With PET-MAD-S 1.6 (machine-learned potential), we obtain for RaAgSF [P4/nmm] a V/N of 23.1 Å^3/atom.

Calculations on AlGe [Cmc2₁] with r2SCAN yield a V/N of 21.6 Å^3/atom.

Calculations on Ag₃AuSe₂ [R32] (-2% uniaxial strain along [11-20]) with r2SCAN yield a total energy per atom referenced to zero strain of 0.617 meV/atom and a uniaxial tensile stress (negative in compression) of -0.429 GPa.

With PBEsol, we obtain for Ga₅N₂PAs₂ [Cm] a theoretical electronic band gap of 0.00 eV.

Calculations on ZrSnPtS₆ [P3m1] with DD-r2SCANH yield a theoretical electronic band gap of 1.40 eV.

Calculations on SrCu2Te2 [I4/mmm] (+2.4% uniaxial strain along [100], other dimensions held) with PBEsol yield a total energy per atom referenced to zero strain of 4.157 meV/atom and a uniaxial tensile stress (negative in compression) of 2.410 GPa.

Calculations on PbCd₂Se₃ [Imm2] with r2SCAN yield an effective mass of electrons of 0.40 m0.

Calculations on kesterite Cu2CdGeS4 [I-4] with PBEsol yield a hole effective mass mh* harmonically averaged over directions of 0.201 m0, a Voigt–Reuss–Hill shear modulus of 29.53 GPa, a VRH Young's modulus of 78.81 GPa, a second-order elastic constant C11 of 103.0 GPa, a second-order elastic constant C12 of 65.36 GPa and a second-order elastic constant C13 of 67.97 GPa.

Calculations on Al₃Ge [Pm3̄m] with WC (remark: doubtful) yield an average Fermi velocity of 9.925 10⁵ m/s.

Calculations on Sc₃Mn₂Zn [P4/mmm] with PBEsol yield a V/N of 16.6 Å^3/atom.

Calculations on VMoN [P4/nmm] with optB86b-vdW yield a density of states within about 0.2 eV of the Fermi energy of 0.596 states/eV per atom.

With PBEsol, we obtain for Ba₃Lu₄O₉ [R3] (remark: without LO-TO splitting) a top zone-centre optical mode of 670 cm⁻¹.

Calculations on Cs₂Al₂As₂S [C2/m] (at 8 GPa) with PET-OMat-S (machine-learned potential) (remark: without LO-TO splitting) yield a top zone-centre optical mode of 486 cm⁻¹.

Calculations on ZnY₂O₄ [Cmcm] with PBEsol+U yield a hole effective mass mh* harmonically averaged over directions of 1.200 m0.

Calculations on TaPb₂CGe₂ [I4̄m2] with PBEsol yield a density of states within about 0.2 eV of the Fermi energy of 0.505 states/eV per atom.

Calculations on TiMoSiC3 [P3m1] with r2SCAN yield a V/N of 12.1 Å^3/atom.